Co2IrO4 (space group Pbca, #61) | r2SCAN+U | density 7.95 g/cm³ | energy above competing phases 117 meV/atom
Ba2CoO4 (space group P21/c) | r2SCAN | density 5.57 g/cm³ | energy above competing phases -12 meV/atom | cohesive energy 5.17 eV/atom
Sc2B (space group Cmcm, #63) | r2SCAN | density 3.18 g/cm³ | energy above competing phases 120 meV/atom | cohesive energy 5.08 eV/atom | states at Fermi level 0.56 per eV per atom
Li2Ti2VN5 (space group C2/c, #15) | r2SCAN | density 3.56 g/cm³ | energy above competing phases 19 meV/atom | cohesive energy 5.47 eV/atom
MgAlAsTe (space group R3m) | r2SCAN+rVV10 | density 3.86 g/cm³ | cohesive energy 3.48 eV/atom
Nb2O5 (space group C2/c, #15) | r2SCAN+rVV10 | density 6.42 g/cm³ | cohesive energy 6.87 eV/atom [expt.: Nb2O5 (phase not stated): density = 4.47 g/cm³, cohesive energy = 6.79 eV per atom]
LuFe2O4 (space group P2/m, #10) | r2SCAN+U | density 6.75 g/cm³ | energy above competing phases 23 meV/atom
Fe3Ir5B2 (space group P4/mbm, #127) | r2SCAN | density 15.27 g/cm³ | energy above competing phases 22 meV/atom | cohesive energy 6.41 eV/atom | states at Fermi level 0.30 per eV per atom
Ti3CdB4 (space group P-6m2) | r2SCAN | density 5.54 g/cm³ | energy above competing phases 32 meV/atom | cohesive energy 5.82 eV/atom | states at Fermi level 0.26 per eV per atom
Bi2ZnFe2O7 (space group P21, #4) | r2SCAN+rVV10 | density 7.07 g/cm³ | cohesive energy 4.51 eV/atom
Mg3MnScN4 (space group P21/c, #14) | r2SCAN | density 3.53 g/cm³ | energy above competing phases 86 meV/atom | cohesive energy 4.57 eV/atom
FeTi(BO3)2 (space group P2/c) | r2SCAN+U | density 3.94 g/cm³ | energy above competing phases 24 meV/atom
LiAgAl2Te4 (space group I-4, #82) | r2SCAN+rVV10 | density 4.72 g/cm³ | energy above competing phases -1 meV/atom | cohesive energy 3.40 eV/atom
SrCu2Sn2Bi4 (space group P4/mmm) | r2SCAN | density 8.41 g/cm³ | energy above competing phases 186 meV/atom | cohesive energy 2.85 eV/atom | states at Fermi level 0.48 per eV per atom
Tl5Te2I (space group I4/mcm, #140) | r2SCAN+rVV10 | density 8.49 g/cm³ | energy above competing phases -18 meV/atom | cohesive energy 2.73 eV/atom
Sc2ZrFe (space group Cmcm, #63) | PBEsol | density 5.09 g/cm³ | energy above competing phases 8 meV/atom | states at Fermi level 1.10 per eV per atom
In2SnO2 (space group P-3, #147) | r2SCAN+rVV10 | density 7.22 g/cm³ | energy above competing phases 72 meV/atom | cohesive energy 4.09 eV/atom | states at Fermi level 0.16 per eV per atom
NiCr3O6 (space group R-3, #148) | r2SCAN+U | density 5.35 g/cm³ | energy above competing phases 29 meV/atom | states at Fermi level 0.36 per eV per atom
Sr8ON4 (space group F-43m, #216) | r2SCAN+rVV10 | density 3.97 g/cm³ | energy above competing phases 62 meV/atom | cohesive energy 3.91 eV/atom
CrVTe4 (space group P21/m) | r2SCAN+rVV10 | density 6.38 g/cm³ | energy above competing phases 54 meV/atom | cohesive energy 3.53 eV/atom
Pr2Cd3Sb4 (space group Cmc21, #36) | r2SCAN+rVV10 | density 7.45 g/cm³ | energy above competing phases 16 meV/atom | states at Fermi level 0.30 per eV per atom
NiZrWN4 (space group P-1, #2) | r2SCAN | density 7.64 g/cm³
Pb2F3 (space group P4/mmm, #123) | r2SCAN+rVV10 | density 8.51 g/cm³ | energy above competing phases 29 meV/atom | cohesive energy 4.08 eV/atom | states at Fermi level 0.06 per eV per atom
ZnNi3S4 (space group Cmc21, #36) | r2SCAN+rVV10 | density 5.06 g/cm³ | energy above competing phases 75 meV/atom | cohesive energy 4.14 eV/atom
Rb3Cu2Br3Cl6 (space group R-3c) | r2SCAN | density 3.50 g/cm³ | energy above competing phases 87 meV/atom | cohesive energy 2.76 eV/atom
La2Co4Cu5Ag (space group Cmmm, #65) | r2SCAN | density 8.29 g/cm³ | energy above competing phases 81 meV/atom | cohesive energy 4.14 eV/atom | states at Fermi level 0.60 per eV per atom
Rb4NaGeO3(NH)(NH2) (space group C2/c, #15) | r2SCAN | density 3.61 g/cm³ | energy above competing phases 11 meV/atom | cohesive energy 3.42 eV/atom
CrWF7 (space group C2/c) | r2SCAN+U+rVV10 | density 4.73 g/cm³ | energy above competing phases 58 meV/atom
PdAl2O4 (space group C2/m, #12) | r2SCAN | density 5.19 g/cm³ | energy above competing phases 72 meV/atom | cohesive energy 5.69 eV/atom | states at Fermi level 0.07 per eV per atom
CoSn2O6 (space group P1, #1) | r2SCAN+U+rVV10 | density 6.02 g/cm³ | energy above competing phases 114 meV/atom
Ge2WO5 (space group Cc, #9) | r2SCAN+rVV10 | density 5.37 g/cm³ | energy above competing phases 94 meV/atom | cohesive energy 5.64 eV/atom
ZrNbWN5 (space group Pmmn, #59) | r2SCAN | density 6.95 g/cm³ | cohesive energy 6.57 eV/atom